DFT results

r2SCAN+rVV10 run on tetragonal FePt2Ni9 (space group P4/mmm), Ga_{Pt}, 1 in 8 (remark: doubtful: it includes the strain energy of another functional's geometry) finished: substitution energy = -0.7 eV
MACE-MPA-0 (machine-learned potential) run on L12 TiPt3, Li_{Pt}, 1 in 24 finished: substitution energy = 0.6 eV
MACE-MPA-0 (machine-learned potential) run on rhombohedral Hf2Cr3Mn (space group R-3m), Ta_{Hf}, 1 in 8 finished: substitution energy = 0.0 eV
DFT (PBEsol) run on zinc blende ZnS (space group F-43m), Pd_{Zn}, 1 in 16 finished: substitution energy = 2.7 eV